{"formula": "Nb11Mo", "sg": "C2/m", "case": "neutral Nb vacancy (site 4 of 5), 36-atom cell", "xc": "DFT-r2SCAN", "average DOS within approximately ±0.4 eV of the Fermi level [states/eV per atom]": 1.245}
{"formula": "Zr2Co6B", "sg": "Fm-3m", "case": "Ni(Co), 1 in every 24 substituted", "xc": "r2SCAN+rVV10", "average DOS within approximately ±0.4 eV of the Fermi level [states/eV per atom]": 0.399, "spin polarization near the Fermi level [%]": -54.51, "total spin moment per cell [Bohr magnetons]": 10.44, "maximum spin magnetic moment on a single atom [Bohr magnetons]": 0.786}
{"formula": "UCo4B", "sg": "P6/mmm", "xc": "DFT (LDA)", "remark": "doubtful", "average DOS within approximately ±0.4 eV of the Fermi level [states/eV per atom]": 1.294, "spin polarization near the Fermi level [%]": -23.57, "maximum spin magnetic moment on a single atom [Bohr magnetons]": 0.808}
{"formula": "Ti17PbO18", "sg": "R3m", "xc": "GFN1-xTB (tight binding)", "average DOS within approximately ±0.4 eV of the Fermi level [states/eV per atom]": 1.564}
{"formula": "V2MoSi", "sg": "P42/mmc", "case": "Si(V)×, periodic cell with 32 atoms", "xc": "DFT-PBEsol", "remark": "doubtful: the average over energy may be far from the value at the Fermi level itself, and can even change the other way", "average DOS within approximately ±0.4 eV of the Fermi level [states/eV per atom]": 0.659}
{"formula": "ZrCoSi", "sg": "Pnma", "case": "Hf(Zr), 1 in every 8 substituted", "xc": "HSE12s", "average DOS within approximately ±0.4 eV of the Fermi level [states/eV per atom]": 0.442}
{"formula": "Sc6Pd5In", "sg": "C2/m", "case": "V(Sc)× (next to 1 In, 7 Pd and 6 Sc), periodic cell with 24 atoms", "xc": "DFT-PBEsol", "average DOS within approximately ±0.4 eV of the Fermi level [states/eV per atom]": 0.714}
{"formula": "V3Co2Ga2", "sg": "R-3m", "case": "Mo(V) (next to 4 Co, 6 Ga and 4 V), 1 in every 12 substituted", "xc": "BEEF-vdW", "average DOS within approximately ±0.4 eV of the Fermi level [states/eV per atom]": 0.917, "spin polarization near the Fermi level [%]": 19.10, "total spin moment per cell [Bohr magnetons]": 8.986, "maximum spin magnetic moment on a single atom [Bohr magnetons]": 0.843}
{"formula": "Ti3SnH", "sg": "Pm-3m", "xc": "DFT-r2SCAN", "average DOS within approximately ±0.4 eV of the Fermi level [states/eV per atom]": 0.944}
{"formula": "TaMoS3Te", "sg": "Pm", "xc": "HSE06+D3(BJ)", "average DOS within approximately ±0.4 eV of the Fermi level [states/eV per atom]": 0.229}
{"formula": "TaW3S2Se6", "sg": "P-6m2", "case": "As(Se) (site 1 of 3), 1 in every 18 substituted", "xc": "rev-vdW-DF2", "average DOS within approximately ±0.4 eV of the Fermi level [states/eV per atom]": 0.205}
{"formula": "Zr8Si", "sg": "I4/mmm", "xc": "DFT-PBEsol", "average DOS within approximately ±0.4 eV of the Fermi level [states/eV per atom]": 1.116}
{"formula": "Ba2Cu3O5", "sg": "C2/m", "case": "Zn substituting for Cu (4-fold site), 1 in 15", "xc": "r2SCAN+rVV10", "average DOS within approximately ±0.4 eV of the Fermi level [states/eV per atom]": 0.280}
{"formula": "Y8C4Bi", "sg": "C2/m", "case": "V(C)× (site 2 of 2), periodic cell with 26 atoms", "xc": "DFT-HSE06", "average DOS within approximately ±0.4 eV of the Fermi level [states/eV per atom]": 0.637}
{"formula": "V4AuAlC2", "sg": "P-6m2", "case": "neutral C vacancy, 32-atom cell", "xc": "DFT-PBEsol", "average DOS within approximately ±0.4 eV of the Fermi level [states/eV per atom]": 0.664}
{"formula": "GeSiC", "sg": "P1", "case": "H(i)×, periodic cell with 48 atoms", "xc": "HISS", "average DOS within approximately ±0.4 eV of the Fermi level [states/eV per atom]": 0.037}